Simulation summary

Calculations on the reaction O-H* + BCl3 → O-BCl2* + HCl (first ligand exchange) on hydroxylated wurtzite ZnO(0001), with 5.6 bridging OH per nm² (in-plane supercell area of 1.08 nm²) with rev-vdW-DF2//r2SCAN+rVV10 (remark: not checked against measurements; includes a rearrangement of the surface; other bonds change too; the polar slab has an unscreened field) yield a reactant adsorption energy (negative if bound) of -2.53 eV.

With HSE06-D3(BJ)//r2SCAN+rVV10 with a CCSD(T) cluster correction, we obtain for the reaction O-AlBr2* + H2O → O-AlBr(OH)* + HBr (co-reactant's ligand exchange; following O-H* + AlBr3 → O-AlBr2* + HBr; the grafted Al is bonded to one O and one OH of the surface) on hydroxylated α-cristobalite SiO2(101) (single silanols, 4.9 OH/nm²) (in-plane supercell area of 1.63 nm²) (remark: not checked against measurements; includes a rearrangement of the surface) a reactant adsorption energy (negative if bound) of -1.02 eV.

With HSE06-D3(BJ)//r2SCAN+rVV10 with a CCSD(T) cluster correction, we obtain for the reaction N-SiH(NH2)2* + NH3 → N-Si(NH2)3* + H2 (co-reactant's ligand exchange; following N-H* + SiH2Cl2 → N-SiH2Cl* + HCl and then N-SiH2Cl* + NH3 → N-SiH2(NH2)* + HCl and then N-SiH2(NH2)* + NH3 → N-SiH(NH2)2* + H2; the grafted Si is bonded to one NH of the surface) on β-Si3N4(0001) (NH2: 6.0/nm², NH: 6.0/nm²) (in-plane supercell area of 1.50 nm²) (remark: not checked against measurements) a reactant adsorption energy (negative if bound) of -0.36 eV, a net energy change from isolated reactants to isolated products of -0.48 eV, an energy change on going from infinitely separated reactants to surface-bound products, before any desorb of -0.56 eV and a gaseous product desorption energy of 0.08 eV.

Calculations on the reaction Zn(C2H5)2(g) → ZnC2H5* + C2H5* (dissociative adsorption; ZnC2H5 goes to the N atom and C2H5 to the Ga atom) at two bonded surface atoms (bare Ga and bare N) on clean (11-20) surface of GaN (in-plane supercell area of 1.14 nm²) with HSE06-D3(BJ)//r2SCAN+rVV10 (remark: not checked against measurements) yield a reactant adsorption energy (negative if bound) of -1.55 eV and a product energy relative to the isolated reactants of -2.22 eV.

Calculations on the reaction B(CH3)3(g) → B(CH3)2* + CH3* (dissociative adsorption) at the two atoms of one dimer (bare C and bare C) on otherwise H-covered diamond(001)-2×1 (A = 1.01 nm² per surface cell) with r2SCAN+rVV10 (remark: not checked against measurements) yield an adsorption energy before reaction (negative if bound) of -0.38 eV and a reaction energy ΔE, separated reactants → product of -2.33 eV.

Calculations on the etch step (*Si)2(*SiH)Si(NH2) + HCl(g) → (*Si)2(*SiH)SiCl + NH3(g) (HCl replacing NH2) on (NH2 + H)/Si(100)-(2×1) (one pair on each dimer, every NH2 on the same side of the row) (simulation cell of 1.18 nm²) with HSE06-D3(BJ)//r2SCAN+rVV10 (remark: not checked against measurements; a proton is already shared or passed in the adsorbed state) yield a reactant adsorption energy (negative if bound) of -0.90 eV.

Calculations on the reaction O-H* + Ni(acac)2 → O-Ni(acac)* + Hacac (first ligand exchange) on hydroxylated α-Al2O3(0001) surface (15.3 bridging OH nm⁻²) (A = 1.37 nm² per surface cell) with RPBE//r2SCAN+rVV10 (remark: not checked against measurements; a structure isn't fully relaxed) yield an adsorption energy before reaction (negative if bound) of 0.56 eV.

Calculations on the reaction N2H4 → NHNH2* + H* (dissociative adsorption) on bare ZrO2(-111) in the monoclinic phase (in-plane supercell area of 1.33 nm²) with RPBE//r2SCAN+rVV10 (remark: not checked against measurements) yield a reactant adsorption energy (negative if bound) of -0.84 eV, a product energy relative to the isolated reactants of -0.22 eV and a ΔE from isolated reactants to the product in its lowest-energy configuration found of -0.57 eV.

Calculations on the etch step (*Ge)2(*GeBr)GeBr + NH3(g) → (*Ge)2(*GeBr)Ge(NH2) + HBr(g) (NH3 replacing Br) on bromine-passivated Ge(100)-2×1 surface with one bromine atom on each dimer atom (simulation cell of 1.28 nm²) with HSE06-D3(BJ)//r2SCAN+rVV10 with a CCSD(T) cluster correction (remark: not checked against measurements) yield a reactant adsorption energy (negative if bound) of -0.12 eV, a net energy change from isolated reactants to isolated products of 0.78 eV, a final-state energy relative to the separated reactants (products still adsorbed) of 0.53 eV and a desorption energy of the gas-phase product of 0.24 eV.

Calculations on the reaction N-H* + SiH(NMe2)3 → N-SiH(NMe2)2* + HNMe2 (first ligand exchange) on TiN(111), with a full layer of NH in the places of the next N (0.93 nm² cell) with r2SCAN+rVV10 (remark: not checked against measurements) yield an adsorption energy before reaction (negative if bound) of -0.68 eV, an E(separated products) − E(separated reactants) of -0.44 eV, a reaction energy excluding product desorption (separated reactants to adsorbed products) of -0.98 eV and a product desorption energy of 0.55 eV.

Calculations on the reaction H2O(g) + H* → OH* + H2(g) (exchange with a surface group; the molecule's H atom bonds to the surface group's H atom, and the rest of the molecule stays on the surface) at a surface Al atom on (11-20) surface of AlN, otherwise clean (in-plane supercell area of 1.07 nm²) with RPBE//r2SCAN+rVV10 (remark: not checked against measurements) yield a reactant adsorption energy (negative if bound) of -1.44 eV, a net energy change from isolated reactants to isolated products of -0.40 eV, an energy change on going from infinitely separated reactants to surface-bound products, before any desorb of -0.42 eV and a gaseous product desorption energy of 0.02 eV.

Calculations on the reaction O-H* + Cu(hfac)(vtms) → O-Cu(vtms)* + Hhfac (first ligand exchange; vtms = vinyltrimethylsilane) on hydroxylated monoclinic HfO2(-111) with 2.3×10¹⁴ cm⁻² terminal and 2.3×10¹⁴ cm⁻² bridging OH groups (A = 1.31 nm² per surface cell) with r2SCAN+rVV10 (remark: not checked against measurements; a bond of the adsorbed molecule has already changed; other bonds change too) yield an adsorption energy before reaction (negative if bound) of -2.16 eV.

Calculations on the ligand transfer F* + AlCl(CH3)2 → CH3* + AlFCl(CH3), which hands CH3 to a top Zr atom (originally bonded to 6 F; already with 1 CH3 in place of as many F) on beta-ZrF4 (100) (surface area of 1.54 nm² per cell) with rev-vdW-DF2//r2SCAN+rVV10 (remark: not checked against measurements) yield an adsorption energy before reaction (negative if bound) of -1.38 eV, an E(adsorbed products) − E(separated reactants) of -0.44 eV and a ΔE (separated reactants → separated products, most stable surface structure found) of 0.61 eV.

With ωB97M-V//r2SCAN+rVV10, we obtain for the reaction O-Sn(OMe)3* + H2O → O-Sn(OH)(OMe)2* + MeOH (co-reactant's ligand exchange; following O-H* + Sn(OMe)4 → O-Sn(OMe)3* + MeOH; the grafted Sn is bonded to two O and one OH of the surface) on hydroxylated β-Ga2O3(010) with 5.8 terminal and 5.8 bridging OH/nm² (A = 1.37 nm² per surface cell) (remark: not checked against measurements) an adsorption energy before reaction (negative if bound) of -0.66 eV, an E(separated products) − E(separated reactants) of -0.03 eV, a reaction energy excluding product desorption (separated reactants to adsorbed products) of -0.40 eV and a product desorption energy of 0.36 eV.

Calculations on the reaction H(g) + NH2* → NH* + H2(g) (abstraction by a radical) at a surface Si atom on otherwise H-terminated 4H-SiC(0001) (neighbouring Si capped by H, 0.98 nm² simulation cell) with HSE06-D3(BJ)//r2SCAN+rVV10 (remark: not checked against measurements) yield an adsorption energy before reaction (negative if bound) of -0.03 eV, a reaction energy excluding product desorption (separated reactants to adsorbed products) of 0.43 eV and a product desorption energy of 0.06 eV.

With HSE06-D3(BJ)//r2SCAN+rVV10, we obtain for the etch step (*Ge)2(*SiH)Ge• + CF3I(g) → (*Ge)2(*SiH)GeI + CF3(g) (the dangling bond taking I from CF3I) on Si0.5Ge0.5(100)-(2×1), with one H on each dimer atom (1.22 nm² cell) (remark: not checked against measurements; one random arrangement of the alloy) a reactant adsorption energy (negative if bound) of -0.41 eV, a net energy change from isolated reactants to isolated products of -0.56 eV, a final-state energy relative to the separated reactants (products still adsorbed) of -0.68 eV and a desorption energy of the gas-phase product of 0.12 eV.

Calculations on the ligand transfer F* + AlH(CH3)2 → H* + AlF(CH3)2, which hands H to a top Al atom (originally bonded to 5 F) on glassy AlF3 (surface area of 1.39 nm² per cell) with rev-vdW-DF2//r2SCAN+rVV10 (remark: not checked against measurements; one site of one small amorphous model) yield an adsorption energy before reaction (negative if bound) of -1.74 eV, an energy of reaction between the separated reactants and the separated products of -0.22 eV, an E(adsorbed products) − E(separated reactants) of -1.33 eV and an E_des of the gaseous product of 1.11 eV.